First-principles data

rev-vdW-DF2 run on elementary step SiHI2* → SiI2* + H* on the Si-terminated (011) surface of MnP-type RhSi (axes b < a < c) (remark: this method missed its lab check) finished: forward activation barrier from the adsorbed reactant = 0.34 eV
PBE0-D3(BJ)//ωB97X-D3(BJ) run on gas-phase EI fragmentation pathway RuO2Cl2 + e⁻ → RuOCl2 + O⁺ + 2e⁻ (remark: not checked against measurements; a ground state's spin is unsure) finished: thermodynamic threshold energy at 0 K = 17.43 eV
rev-vdW-DF2 run on clean AlN(10-10), band of the N-H stretch of NH bonded to Al and N (one mode per cell) at the reacting site after the step N2H4(g) → N2H3* + H* (at two bonded surface atoms (bare Al and bare N)), 1.2 nm² cell (remark: the product may have lower forms) finished: harmonic frequency = 3387 cm⁻¹
HSE06 hybrid DFT run on monoclinic hafnia (space group P2_1/c), lanthanum-for-hafnium substitution, charge +1, spin 1, about C1 symmetry, nucleus: O with 3 Hf at 2.08 to 2.25 Å and 1 O at 2.29 Å, 2.29 Å from the atom with the most spin (remark: a lower, rearranged state exists) finished: p-projected spin magnetization within the atom's PAW sphere = 0.362 electrons
r²SCAN+rVV10//rev-vdW-DF2 run on surface dissociation step OSiO* + * → SiO* + O* on Ni/Si-terminated NiSi(111) (remark: the same calculation in rev-vdW-DF2 missed its lab check; the barrier may be too low, as DFT didn't follow the whole path) finished: forward activation barrier from the adsorbed reactant = 0.49 eV
PBE0-D3(BJ) run on gas-phase reaction TiEtCl3 → TiEtCl2 + Cl finished: bond dissociation enthalpy, ΔH_298 = 405.9 kJ/mol, entropy change of the reaction at 298 K and 1 bar = 139 J/(mol K)
ωB97M-V//ωB97X-D3(BJ) run on post-reaction complex of the ligand exchange SiBr4 + Al(CH3)3 → SiBr3CH3 + Al(CH3)2Br in the gas phase, singlet (remark: not checked against measurements) finished: relative enthalpy ΔH at 298 K (isolated reactants taken as zero) = -142.6 kJ/mol
r²SCAN+rVV10 run on cluster of 6 Au atoms on adsorbate-free Ge(100) in the p(2×2) buckled-dimer reconstruction, unreacted with the surface (remark: this method missed its lab check; rests on an intact structure that is metastable against reacting with the surface) finished: energy of the heaped or upright form less the flat-lying form = 0.75 eV
ωB97X-D3(BJ) run on gaseous ZnEt2(NH3)⁻, doublet, in loosely held pieces, anion of: amminediethylzinc (remark: more diffuse functions might bind the anion more; the ion is at best metastable) finished: Hirshfeld charge on Zn = -0.01 e, spin population (Hirshfeld) of the zinc atom = 0.63
PBEsol + Boltzmann transport run on P21/m AuAl(010) with one adsorbed N atom per cell, 160 Å² surface cell, cell with β = 92° (remark: the same calculation in r2SCAN missed its lab check on pure metals; includes a change of the whole surface's reconstruction; a wider cell would probably scatter more) finished: diffuse scattering fraction 1 - p (0 for specular scattering) = 0.488, (ρ_film − ρ0)·t/2 for a thick film with two identical surfaces, averaged over current directions = 9.80 μΩ cm nm, thickness-normalized surface resistivity contribution, Δρ·t per surface, thick film, [100] current direction = 11.06 μΩ cm nm, added resistivity times thickness per surface of a thick film (current perpendicular to [100]) = 8.49 μΩ cm nm, per-defect diffuse scattering cross section = 42.6 Å², excess ρ·t over the clean surface for a normalized defect density of 1 nm⁻² = 8.54 μΩ cm nm
HSE06 hybrid DFT run on quartz (silicon dioxide) (space group P3_221), complex formed by the oxygen vacancy and the oxygen vacancy, charge +1, spin 1/2, about C1 symmetry, nucleus: O with 2 Si at 1.61 to 1.64 Å, 1.64 Å from the atom with the most spin, the lower in isotropic coupling's size of 2 such (remark: this charge is never the stable one) finished: ¹⁷O A-tensor eigenvalue of smallest magnitude = -8.75 MHz, ¹⁷O principal hyperfine coupling constant (middle by magnitude) = -10.1 MHz, principal component of A(¹⁷O) with the largest absolute value = -41.6 MHz, core-polarisation term of the isotropic ¹⁷O HFCC = 8.34 MHz
transition-state theory on r²SCAN-D4//PBE0-D3(BJ) run on gas-phase reaction V(OtBu)4 + NH3 → V(NH2)(OtBu)3 + tBuOH (remark: not checked against measurements; the barrier from the reactants' complex may be much higher) finished: common logarithm of the pseudo-unimolecular rate constant in s⁻¹ at 200 °C with the co-reactant at 100 Pa = -6.6, common logarithm of the pseudo-unimolecular rate constant in s⁻¹ at 300 °C with the co-reactant at 100 Pa = -5.0, common logarithm of the pseudo-unimolecular rate constant in s⁻¹ at 400 °C with the co-reactant at 100 Pa = -3.8
r2SCAN meta-GGA run on amorphous In-Ga-Zn oxide (In:Ga:Zn = 1:1:2), In atom (neighbours O at 2.11, 2.16, 2.20, 2.25, 2.25 and 2.26 Å; nearest metal Zn at 3.03 Å; 4.66 Å from the defect) at an O vacancy (charge +1; the missing O was bonded to 1 In, 1 Ga and 2 Zn; nearest metals Ga at 1.7 Å, Zn at 2.2 Å, In at 2.4 Å, Zn at 2.9 Å and Ga at 3.2 Å) (remark: not checked against measurements; a learned potential made the glass; this method's Ga and In couplings were 30 to 70% too small in two measured radicals; the isotropic part lacks core polarization; this form is never the stable one in HSE06) finished: ¹¹⁵In Fermi contact hyperfine coupling = 47.9 MHz, smallest-magnitude eigenvalue of the In-115 hyperfine matrix = 44.3 MHz, ¹¹⁵In hyperfine interaction along the principal axis of second-strongest coupling = 44.7 MHz, principal ¹¹⁵In hyperfine coupling constant of greatest magnitude = 54.9 MHz
optB88-vdW//rev-vdW-DF2 run on B atom adsorbed on the Al-terminated Al3Ta(110) surface (remark: the same calculation in rev-vdW-DF2 missed its lab check) finished: formation energy (reference species: BH3(g), H2(g)) = 0.64 eV
r²SCAN+rVV10 run on anatase TiO2(101) with 2.6 HBr per nm² adsorbed on the clean surface, 1.16 nm² cell finished: E_HOMO of the slab's top half (vs. vacuum level) = -7.33 eV, CBM of the slab's upper half vs. vacuum = -5.62 eV
PBE0-D3(BJ)//ωB97X-D3(BJ) run on the gas-phase dissociation SiMe2(NHSiMe3) → SiMe2 + NHSiMe3 (remark: not checked against measurements) finished: bond dissociation energy D_0 = 3.81 eV
LAK on r²SCAN geometries run on amorphous phase of InGaZnO4 (3 K/ps quench), O atom (neighbours Ga at 1.88 Å (which has 4 O), Zn at 2.00 Å (3 O), Zn at 2.10 Å (4 O), In at 2.18 Å (5 O); 2.97 Å from the defect) at an O vacancy (charge +2; the missing O was bonded to 1 In, 1 Ga and 2 Zn; nearest metals Zn at 2.2 Å, In at 2.5 Å, Ga at 2.7 Å, Zn at 3.0 Å and In at 3.5 Å) (remark: such values missed their lab check; a learned potential made the glass; includes a lasting rearrangement of the glass) finished: electric quadrupole coupling constant C_Q of the O-17 nucleus = -2.19 MHz, quadrupole asymmetry parameter η = 0.54
r²SCAN+rVV10//rev-vdW-DF2 run on splitting of adsorbed SiCl2N(CH3)2 into adsorbed SiClN(CH3)2 and one chlorine adatom on the silicon-terminated (210) face of TiSi (axis lengths b < c < a) (remark: the same calculation in rev-vdW-DF2 missed its lab check) finished: forward activation barrier from the adsorbed reactant = 0.06 eV
rev-vdW-DF2//r²SCAN+rVV10 run on hydroxylated monoclinic ZrO2(-111) with 4.5 bridging OH nm⁻², reaction Ru(PhEt)(Et-chd) → Ru(PhEt)* + Et-chd (Ru(PhEt)(Et-chd) = (1-ethyl-1,4-cyclohexadiene)(ethylbenzene)ruthenium), 1.33 nm² cell (remark: not checked against measurements; a structure isn't fully relaxed) finished: ΔE, separated reactants → adsorbed products = -0.02 eV, overall reaction energy, separated reactants to separated products = 0.48 eV, overall reaction energy, separated reactants to separated products (annealed surface) = 0.35 eV, by-product desorption energy = 0.50 eV
r2SCAN meta-GGA run on zinc-blende InP (space group F-43m), Cu on In's site, in its lowest form at each charge finished: acceptor level (0/-) above Ev = 0.19 eV, pressure derivative of the (0/-1) level position above the valence-band maximum = -1 meV/GPa, d(EC − ET)/dp, 0/-1 level = 86 meV/GPa [observed: InP (F-43m): defect level above the valence band 0.06 eV (for Cu, acceptor)]
harmonic transition-state theory on rev-vdW-DF2 run on surface reaction HCOOH_ads → HCO_ads + OH_ads on Mo(110) with an O precoverage of 10.7 × 10¹⁴ atoms/cm², 1.12 nm² cell (remark: this method missed its lab check on clean surfaces' barriers; the layer has a lower arrangement that the search missed; the barrier may be far too high, as the path may not begin at the reactant's lowest pose; counts from the reactant's rearranged layer; the top may be too high, as its layer is in a higher form than the reactant's) finished: log10 of the reverse rate constant in s⁻¹ at 300 °C, per site at unit coverages = -8.0
transition-state theory on r²SCAN+rVV10 run on Pt(111) (clean surface), Mo(C6H6)2 adsorbed, 1.07 nm² cell (remark: crowded by its periodic images; its electronic state is in doubt; the adsorbed molecule has a nearly broken bond) finished: Arrhenius desorption activation energy of the intact molecule at 250 °C = 3.72 eV, log10 of the attempt frequency for molecular desorption in s⁻¹ at 250 °C = 19.4, log10 of the rate coefficient for molecular desorption in s⁻¹ at 150 °C = -24.9, log10 of the rate coefficient for molecular desorption in s⁻¹ at 250 °C = -16.4, log10 of the rate coefficient for molecular desorption in s⁻¹ at 350 °C = -10.7, log10 of the rate coefficient for molecular desorption in s⁻¹ at 450 °C = -6.6
scalar-relativistic r²SCAN run on an isolated pair of neutral He and Cl atoms, lowest electronic state found, head-on collision, by centre-of-mass energy (remark: not checked against measurements) finished: r_min(E = 1 eV) = 1.711 Å, r_min(E = 3 eV) = 1.402 Å, r_min(E = 10 eV) = 1.051 Å, r_min(E = 30 eV) = 0.761 Å, r_min(E = 100 eV) = 0.531 Å, r_min(E = 300 eV) = 0.3493 Å
DFT (PBEsol) run on L12-Al3Sc(111)/N (3.5 nm⁻²)/L12-Al3Sc(111) stack, listed from the bottom up, close-packed rows parallel, the two leads twinned (remark: the same calculation in r2SCAN missed its lab check; an idealized interface) finished: smallest work of separation among the possible fracture planes = 2.64 J m-2
PBE0-D3(BJ)//ωB97X-D3(BJ) run on gaseous RuCpCl, name: chloro(cyclopentadienyl)ruthenium (remark: not checked against measurements; a ground state's spin is unsure) finished: adiabatic electron affinity = 0.79 eV, anion VDE = 0.94 eV
PBEsol ΔSCF on r²SCAN geometries run on silicon, chlorine interstitial, charge +1, atom: Si with 1 Cl at 2.14 Å and 3 Si at 2.31 to 2.37 Å, 2.1 Å from the defect (remark: such values missed their lab check; one k-point can split like atoms by about 0.3 eV; the frozen core may make Si's shifts 10 to 20% too large) finished: Si 2p binding energy shift with respect to the pristine bulk = 0.93 eV
transition-state theory with Eckart tunneling on ωB97M-V//ωB97X-D3(BJ) run on the gas-phase oxidative addition Mo(CO)5 + SiH2Cl2 → Mo(SiH2Cl)Cl(CO)5 (remark: this method missed its lab check on rates; may be far slower at low pressure) finished: common logarithm of the limiting high-pressure reaction probability per collision at 100 °C = -7.3, common logarithm of the limiting high-pressure reaction probability per collision at 200 °C = -7.0, common logarithm of the limiting high-pressure reaction probability per collision at 300 °C = -6.8, common logarithm of the limiting high-pressure reaction probability per collision at 400 °C = -6.6
r²SCAN with HSE06 band edges run on ordered Hf0.5Zr0.5O2 (space group P-1), tungsten-for-hafnium substitution, an ordered alloy finished: zero-phonon energy for hole capture at a centre of charge +1 = 2.89 eV, relaxation energy for hole capture in charge state +1 = 0.79 eV, ⟨ħω⟩ (h⁺ capture, initial q = +1) = 79 meV, lower bound on the electron–phonon coupling strength (Huang–Rhys S) for hole capture at defect charge +1 = 10.1, ΔEb (classical, nonradiative hole capture, q = +1) = 1.39 eV, emission bandwidth at room temperature for hole capture by a center of charge +1 = 0.62 eV
rev-vdW-DF2 run on reaction tmeda* → CH3N(CH3)CH2CHN(CH3)CH3* + H* on Al/Ni-terminated NiAl(110), tmeda: tetramethylethylenediamine (remark: this method missed its lab check) finished: forward activation barrier from the adsorbed reactant = 1.18 eV, transition-state energy referenced to the vapour-phase reactant = -0.27 eV
DFT (PBEsol) run on rhodium metal (space group Fm-3m), substitutional Sc on the Rh site at the 1/2⟨110⟩ edge dislocation, Burgers vector 1/2⟨110⟩, line along ⟨112⟩, glide plane (111), one defect per 9.3 Å of line (remark: the same calculation in r2SCAN missed its lab check in other metals) finished: binding energy to the dislocation (positive = attractive) = 0.67 eV
a collision-limit estimate on ωB97M(2)//PBE0-D3(BJ) run on gas-phase reaction SnH3(OiPr) → SnH3 + OiPr (remark: not checked against measurements) finished: upper-limit estimate of log10(k∞ / s⁻¹) at T = 200 °C = -18.6, upper-limit estimate of log10(k∞ / s⁻¹) at T = 300 °C = -12.1, upper-limit estimate of log10(k∞ / s⁻¹) at T = 400 °C = -7.6
r²SCAN+rVV10 run on a-Si:H with C_H = 10 at.% (simulation cell: H12Si108), one CO molecule (remark: not checked against measurements; a learned potential made the glass; for the intact gas, which may also react with the glass; may be too low, as a cell with no path isn't counted; in some cells the gas is partly an ion, which semilocal DFT favours) finished: overall permeation barrier along the optimal minimum-energy path (MEP) through the glass, referenced to the isolated gas species (2-cell median) = 1.85 eV, zero-point-corrected permeation barrier (maximum along the most favorable pathway through the glass, referenced to the isolated gas-phase species, median of 2 simulation cells) = 1.90 eV, median migration energy Em of 2 model cells (deepest site to the peak of the lowest-barrier path across the glass) = 1.72 eV, diffusion barrier height ΔE‡ + ΔZPE (highest point of the easiest path through the glass minus the lowest site, median of 2 cells) = 1.73 eV